DFT results

[HSE06 on r2SCAN geometries] a-InGaZnO (In:Ga:Zn = 4:1:1), O atom (bonded to 3 In; 2.92 Å from the defect) at interstitial H (charge +1; as a hydroxyl; nearest metals Ga at 2.4 Å, In at 2.6 Å, In at 2.6 Å, In at 2.9 Å and Ga at 3.2 Å) (remark: such values missed their lab check; a learned potential made the glass): quadrupole coupling C_Q of ¹⁷O = 6.37 MHz
[HSE06 ΔSCF on r2SCAN+rVV10 geometries] hydroxyl-covered (0001) face of alpha-Al2O3 bearing 15.3 bridged OH groups per square nanometre, Al atom (bonded to F and 2 C, and to O of the surface) of intact adsorbed AlMe2F, coverage 0.73 × 10¹⁴ cm⁻² (remark: not checked against measurements): core-level Al 2p3/2 binding-energy shift (relative to Al bonded to F and 2 C in gaseous AlMe2F) = -2.83 eV
[HSE06 ΔSCF on r2SCAN geometries] indium gallium oxide (amorphous, 3 In per 1 Ga), O atom (neighbours Ga at 1.88 Å (which has 4 O), Ga at 1.94 Å (5 O), In at 2.12 Å (5 O); 2.93 Å from the defect) at an O vacancy (charge 0; the missing O was bonded to 3 In and 1 Ga; nearest metals Ga at 1.6 Å, In at 1.9 Å, In at 2.4 Å, In at 2.5 Å and In at 3.7 Å) (remark: not checked against measurements; a learned potential made the glass): core-level O 1s binding-energy shift (relative to its element's mean in the defect-free film) = 0.22 eV
[r²SCAN] intermetallic OsAl (space group Pm-3m, no. 221), chlorine in an interstitial position, lowest-energy site, Cl coordinated by 2 Al and 4 Os: shortest Cl-Al distance = 2.11 Å, shortest Cl-Os distance = 2.27 Å, distance of Cl from the nearest ideal Al site = 1.50 Å
[PBEsol] orthorhombic Pca2_1 Hf0.5Zr0.5O2 with Gd and Sc on 6.25% and 6.25% of the cation sites and compensating V_O on 3.12% of the O sites, σ = 0, Hf14Zr14Gd2Sc2O62 SQS (one configuration), monodomain, direction 1 = longest axis, direction 3 = +P defined from the fluorite structure (remark: not checked against measurements; the polar phase is strongly distorted): piezoelectric constant d31 = 4.9 pm/V, piezoelectric constant d32 = -2.4 pm/V, piezoelectric constant d15 = 6.9 pm/V, piezoelectric constant d24 = 15.6 pm/V
[one-shot HSE06 on r2SCAN+rVV10 orbitals and geometries] a free-standing (101) film of 6 cation layers cut from tetragonal (P42/nmc) HfO2, indexed on a 3.6 × 3.6 × 5.2 Å cell, bare, doped with 1 Al for Hf and 1 interstitial H per 45 Å² cell, dopants in the outermost cation layer (remark: not checked against measurements; includes the doped film's leaving its phase): solution energy (taking up corundum and H2O and giving off monoclinic HfO2) = -1.437 eV per Al
[RPBE ΔSCF on r2SCAN+rVV10 geometries] bare NiSi(010), in the setting Pnma, whose b is the shortest axis, C atom (bonded to 3 H and Si; one of 3 alike) of intact adsorbed SiMe3Cl, coverage 0.89 per nm² (remark: its lab check passed, but had no case like this; the thin slab distorts; the surface is metastable, as it has a lower form; at best metastable, as a reacted form is lower; the hole is probably overscreened in this small cell): core-level C 1s binding energy (from the Fermi level, calibrated to one measured line) = 284.61 eV
[r2SCAN with HSE06 band edges] cubic BAs, fluorine in an interstitial position, each chemical potential set to the energy per atom of the pure element (remark: a lower state may be missing; not checked against measurements): formation energy with Fermi level in mid gap = 0.93 eV, most stable charge with Fermi level in mid gap = 0.00 e
[HSE06 + Boltzmann transport with a constant relaxation time] rocksalt SnAs (space group Fm-3m, no. 225), r2SCAN lattice parameters and atomic positions (remark: the same calculation in r2SCAN missed its lab check on Hall coefficients for a constant mean free path): ordinary weak-field Hall coefficient at 295 K (negative if electron-like) = -1.95 ×10⁻¹⁰ m³/C
[r²SCAN] rutile GeO2 (space group P42/mnm), Si on Ge's site next to a vacancy of O, charge +2: Bader charge of O (mean over 2 atoms 4.6 Å from the defect's centre) = -1.29 e
[PBEsol on r2SCAN+rVV10 geometries] isolated slab with 4 metal-atom layers built from bulk ferroelectric Pca21 HfO2 in the (001) orientation, bulk P along [001], H2O surface density of 2 per 26 Å² on each of the two faces (remark: not checked against measurements; includes the effect of the field from its faces' net charge; it may have no barrier to the lower form; only metastable): excess energy per surface area (mean of both faces, relative to the crystal and free H2O at 0 K) = -0.022 J/m², energy relative to the bulk monoclinic (P21/c) phase and free H2O at 0 K = 50.9 meV per cation
[r2SCAN+rVV10//rev-vdW-DF2] the reaction Al(CH3)2Cl2* + Ti(CH3)Cl2* → Ti(CH3)2Cl2* + Al(CH3)Cl2* on Al-terminated γ-TiAl(110) (remark: the same calculation in rev-vdW-DF2 missed its lab check; the energy of spin polarization is rev-vdW-DF2's; only an estimate, as no saddle converged; the slab's lower magnetic state isn't used): activation barrier from the separately adsorbed reactants = 0.74 eV
[r2SCAN+rVV10] fluorinated rutile SnO2(110), with 4.7 terminal F and 4.7 bridging F per nm², after adsorbing 0.8 HF per nm², 1.29 nm² cell (remark: sensitive to the slab's thickness): highest occupied level of the slab's upper half (relative to vacuum) = -9.95 eV, lowest unoccupied level of the slab's upper half (relative to vacuum) = -7.78 eV
[B3LYP-D4/C-PCM] the aqueous cleavage of the Si-O bond of SiF3-OAs(OH)2 (a cluster model of arsenic-doped oxide) by water (helped by H3PO4), 3 further explicit waters, etchant at 1 mol/L, associative path (remark: this method missed its lab check): Gibbs energy rise at 25 °C (between the two points that set ωB97M-V's barrier) = 21.3 kJ/mol
[r2SCAN+rVV10//rev-vdW-DF2] reaction Cu(acac)2* → Cu(acac)* + acac* on Al-terminated θ-CuAl2(001) precovered with 5.5 CH3 per nm², 1.83 nm² cell, acac: acetylacetonate (remark: the same calculation in rev-vdW-DF2 missed its lab check on clean surfaces' barriers; the saddle has no imaginary mode on a rigid slab; the surface itself rearranges; the layer rearranges into a higher form than its reference, and a lower one may exist; the clean surface's value is doubtful; it binds differently on the clean surface): energy of the transition state less that on the clean surface, both relative to the gas = 0.95 eV
[CCSD(T)//ωB97X-D3(BJ)] gaseous AgO, name: silver monoxide (remark: not checked against measurements): vertical ionization energy = 9.09 eV, adiabatic ionization energy = 8.90 eV, vertical electron affinity = 1.25 eV, adiabatic electron affinity = 1.29 eV, anion vertical detachment energy = 1.35 eV
[B2GP-PLYP-D3(BJ)//ωB97X-D3(BJ)] gaseous TaI5, name: tantalum pentaiodide (remark: not checked against measurements): adiabatic ionization energy (the cation is rearranged) = 8.09 eV, adiabatic electron affinity = 2.80 eV
[r2SCAN+rVV10] amorphous Si3N4 with surface densities of 4.3 NH2 and 4.3 NH per nm², inhibitor layer of 1,2,4-triazole (bound by triazole + NH2* → C2H2N3* + NH3), 1.16 nm² of surface per supercell (remark: this method missed its lab check on layers' densities and losses; one patch of a glass that a learned potential made; the slab has a lower form; this layer may not form): saturation coverage (until sites run out or further molecules gain over 0.6 eV less than the first) = 3.4 molecules per nm²
[harmonic transition-state theory on RPBE//rev-vdW-DF2] the reaction CH3CO* → CH2CO* + H* on Rh(111): log10 of the forward rate constant in s⁻¹ (200 °C) = 2.9, log10 of the forward rate constant in s⁻¹ (300 °C) = 4.5, log10 of the forward rate constant in s⁻¹ (400 °C) = 5.6, log10 of the backward rate constant in s⁻¹ (300 °C, per site at unit coverages) = 8.1
[PBEsol ΔSCF on r2SCAN+rVV10 geometries] Ru(0001) surface with a 1/4 ML p(2×2) oxygen adlayer in hcp hollow sites, surface O atom (bonded to Ru, and to Al of the adsorbate; 0.8 Å above the adsorbate-free surface's top heavy atom) beside reacted AlH3(NMe3) (split into C3H11AlN (on O and Ru) and H (on Ru)), coverage 0.99 × 10¹⁴ cm⁻² (remark: its lab check passed, but had no case like this; other products may be lower): core-level O 1s binding energy (from the Fermi level, calibrated to one measured line) = 528.80 eV
[r²SCAN] wurtzite-type GaN with magnesium substituted on 8.33% and silicon on 8.33% of the cation sites, (0001) film, 0% biaxial strain, one Ga40Mg4Si4N48 SQS, single-domain (remark: the same calculation in r2SCAN+rVV10 missed its lab check): piezoelectric constant d33,f of a clamped film (along its normal) = 1.97 pm/V
[PBEsol on rescaled r2SCAN geometries] intermetallic RuAl (space group Pm-3m, no. 221), unsupported 0.78-nm-thick nanosheet with (111) faces, made, thickness 9 atomic layers, two Al-terminated surfaces, plus an ordered top-side H adlayer, areal density 6.5 at./nm² (remark: this method missed its lab check on elements' work functions): work function (mean of the top and bottom faces) = 4.67 eV
[ωB97M-V//ωB97X-D3(BJ)] the gas-phase dissociation Co(CO)(NO)(SMe2)⁻ → Co(CO)(SMe2) + NO⁻ (remark: not checked against measurements; spin-contaminated): dissociation energy at 0 K = 2.14 eV
[r2SCAN+rVV10] MoS2/WS2/MoS2 trilayer with AbA BcB CaC stacking (bottom to top), anion positions in capital letters, lowest plane first, strained to remove the lattice mismatch (remark: not checked against measurements): electron transfer upward from layer 1 to layer 2 = 0.67 ×10¹² cm⁻², electron transfer upward from layer 2 to layer 3 = 2.71 ×10¹² cm⁻²
[HSE06] zincblende GaAs, tungsten in an interstitial position, charge-state-specific ground-state geometry: relaxation volume (charge +2, Fermi level at the valence band top) = 12.2 Å³, relaxation volume (charge +2, Fermi level at the conduction band bottom) = 49.7 Å³, slope of the formation energy with tensile biaxial strain in the (001) plane (charge +2, Fermi level at the valence band top) = -63 meV/%, slope of the formation energy with tensile strain under uniaxial stress along [110] (charge +2, Fermi level at the valence band top, minimum over orientations) = -36 meV/%, slope of the formation energy with tensile strain under uniaxial stress along [110] (charge +2, Fermi level at the valence band top, maximum over orientations) = -25 meV/%
[ωB97M-V//ωB97X-D3(BJ)] gas-phase dissociative electron attachment e⁻ + SnCp(OH) → SnCp⁻ (rearranged) + OH (remark: not checked against measurements): thermochemical threshold energy at 0 K = 3.23 eV
[LAK on r2SCAN geometries] amorphous In-Ga-Zn oxide (In:Ga:Zn = 5:1:6), O atom (bonded to 1 In and 3 Zn; 3.59 Å from the defect) at an O vacancy holding one H (charge +1; as H on metal; the missing O was bonded to 1 In, 1 Ga and 1 Zn; nearest metals Ga at 1.8 Å, In at 2.0 Å, Zn at 2.8 Å, In at 3.4 Å and Zn at 3.7 Å) (remark: such values missed their lab check; a learned potential made the glass; the sign means little, as η is near 1): quadrupole coupling C_Q of ¹⁷O = 1.44 MHz
[RPBE ΔSCF on r2SCAN+rVV10 geometries] bare Al(111) slab, C atom (bonded to 3 H and C; one of 2 alike) of intact adsorbed acetylacetone (enol), coverage 0.91 × 10¹⁴ cm⁻² (remark: not checked against measurements; the hole is probably overscreened in this small cell): core-level C 1s binding-energy shift (relative to C bonded to 3 H and C in gaseous Hacac, 1.50 Å from its heavy neighbour, after adding the adsorbate-free surface's work function) = -1.57 eV
[RPBE] C at the coincidence interface of Mo(110) with N-terminated TiN(111), one solute atom per 0.98 nm², matched at 14:13 surface cells, rotated by 0.8°, TiN strained by 0.2% and -2.7% (remark: the same calculation in r2SCAN missed its lab check; an idealized interface, with no sites tried inside the TiN; the fracture surfaces are metastable): Rice-Wang change in the work of separation per solute atom (negative if embrittling) (solute on the Mo fracture surface) = -0.65 eV
[HSE06 on r2SCAN geometries] a-InGaZnO (In:Ga:Zn = 1:1:4), O atom (bonded to 1 In and 3 Zn; 2.68 Å from the defect) at interstitial H (charge +1; as a hydroxyl; nearest metals Zn at 2.5 Å, Zn at 2.5 Å, In at 2.6 Å, Zn at 2.7 Å and In at 2.7 Å) (remark: such values missed their lab check; a learned potential made the glass; includes a lasting rearrangement of the glass): quadrupole coupling C_Q of ¹⁷O = 2.25 MHz
[r2SCAN+rVV10] PhEt adsorbed on bare Cu(111), intact molecule, surface coverage 0.67 nm^-2: net Bader charge on the adsorbate = 0.02 e, work function change on adsorption = -0.72 eV
[RPBE] Σ75 (7-51)[11-2] symmetric tilt grain boundary in fcc Ag (remark: not checked against measurements; a lower structure may exist): work of separation = 1.04 J/m²